First-principles data

Within rev-vdW-DF2//r²SCAN+rVV10, Co2(CO)8 on α-cristobalite SiO2(101) with 4.9 single silanols per nm² (undissociated, 0.61 molecules/nm²) (remark: the same calculation in r2SCAN+rVV10 missed its lab check) is found to have an adsorption energy (negative if bound) of -0.52 eV.